zircon-type ZrSiO4, silicon monovacancy, total spin moment of 1 μB in the -1 charge state and 0 μB in the -2 charge state, with a metastable structure in the -2 charge state by DD-r²SCAN (remark: one charge is never the lowest (negative U)) => transition level above valence band (-1/-2) 4.49 eV, transition level below conduction band (-1/-2) 3.19 eV
ordered In0.5Al0.5P (P-4m2, #115), strontium incorporated on the indium sublattice by HSE06 hybrid DFT (remark: not checked against measurements) => transition level above valence band (0/-1) 0.39 eV, transition level below conduction band (0/-1) 1.88 eV
β-Ga2O3 (C2/m, #12), complex formed by calcium incorporated on the gallium sublattice and hydrogen at an interstitial site, Ga site, CN = 6 (O), d_avg = 2.00 Å, M = 1 μB (q = +1), 0 μB (q = 0) by HISS (remark: this method missed its lab check) => transition level above valence band (+1/0) 1.10 eV, transition level below conduction band (+1/0) 4.30 eV
diamond cubic Si (Fd-3m), Sn on Si's site next to interstitial F, net spin 1 μB at charge 0 and 0 μB at charge -1, in a metastable form at charge 0 by HSE06 hybrid DFT (remark: one charge is never the lowest (negative U)) => transition level above valence band (0/-1) 0.27 eV, transition level below conduction band (0/-1) 0.87 eV
ordered Ga0.875Al0.125As (F-43m, #216), nitrogen at an interstitial site, ordered alloy by r²SCAN with HSE06 band edges + a polaron self-interaction correction (remark: a lower state may be missing; spin-orbit coupling matters here, and is left out; may be too deep) => transition level above valence band (0/-1) 0.77 eV, transition level below conduction band (0/-1) 0.72 eV
ordered AlSb0.5As0.5 (P-4m2, #115), iodine incorporated on the antimony sublattice, ordered alloy by r²SCAN+rVV10 with HSE06 band edges (remark: spin-orbit coupling matters here, and is left out; a charge may not be stable) => transition level above valence band (+2/+1) 1.12 eV, transition level below conduction band (+2/+1) 0.21 eV, transition level above valence band (+1/0) 1.20 eV, transition level below conduction band (+1/0) 0.14 eV
substitutional Cr on the Mo site with an adjacent H adatom in freestanding single-layer 2H-MoTe2 by r²SCAN+rVV10 (remark: the same atoms are lower as another defect; such values missed their lab check) => transition level above valence band (+1/0) 0.12 eV, transition level below conduction band (+1/0) 1.05 eV, transition level relative to the vacuum level (+1/0) -4.95 eV, transition level above valence band (0/-1) 0.92 eV, transition level below conduction band (0/-1) 0.25 eV, transition level relative to the vacuum level (0/-1) -4.15 eV
ordered Mg0.5Zn0.5O (Pmc21, #26), rhenium incorporated on the zinc sublattice, ordered alloy by DD-RSH-CAM (remark: spin-orbit coupling matters here, and is left out; less sure for a partly filled d or f shell; the host's gap may be too wide) => transition level above valence band (+4/+3) 0.96 eV, transition level below conduction band (+4/+3) 4.77 eV, transition level above valence band (+3/+2) 3.36 eV, transition level below conduction band (+3/+2) 2.37 eV